1. Ti₅Ru₄Ir in #123: r2SCAN formation energy -0.85 eV per atom
2. Y₃Ag₄ScS₈ in #166: HSE06 calculated band gap 2.68 eV
3. LiH2As3O9 in P21/c: r2SCAN formation energy -1.36 eV per atom
4. ScPt₂Zn in #139: r2SCAN width of hyperbolic range 0.30 eV, mean interband ε2 from 800 to 2500 nm 22
5. BaMgAlSi₂ in #119: r2SCAN calculated band gap 0.00 eV
6. Fe₄Pt₅Ag in #123: r2SCAN permittivity at 633 nm (ε1) -0.79, permittivity at 633 nm (ε2) 26
7. Ni₃IrGa₄ in #139: r2SCAN formation energy -0.36 eV per atom
8. Zn₄MnSe₅ in #8: r2SCAN shifted to the HSE06 gap calculated onset above band gap 0.06 eV, onset of direct absorption at 10 per μm 3.62 eV, direct absorption at 589 nm 0.00 per μm, efficiency of an ideal solar cell 0.5 μm thick by direct absorption 10.7 %
9. TiNi₆Al in #123: r2SCAN interband ε2 (3 eV) 16, interband ε2 (5 eV) 8.1
10. Ru₅Rh₇ in #65, 99Ru Mössbauer parameters: r2SCAN mean isomer shift against Ru metal -0.02 mm/s
11. Tl₂NpF₆ in #63: r2SCAN+U mean Bader charge (Tl) 0.89 e, mean Bader charge (Np) 2.83 e, mean Bader charge (F) -0.77 e
12. Rb2LiMnBr6 in P-3m1: r2SCAN+U+rVV10 volume 29.0 Å³ per atom
13. La₃Ti₂TaO₁₁ in #26: r2SCAN volume 13.1 Å³ per atom
14. MgBr₂·4H₂O in #14: r2SCAN+rVV10 shifted to the HSE06 gap onset of direct absorption at 1 per μm 5.95 eV, calculated onset above band gap 0.06 eV, onset of direct absorption at 10 per μm 6.77 eV, direct absorption at 589 nm 0.00 per μm, efficiency of an ideal solar cell 0.5 μm thick by direct absorption 0.0 %
15. Np₂H₂TeS in #164, 237Np Mössbauer parameters: r2SCAN isomer shift against NpAl2 (Np) 27 mm/s
16. KSmSe₄ in #125: r2SCAN+rVV10 formation energy -1.38 eV per atom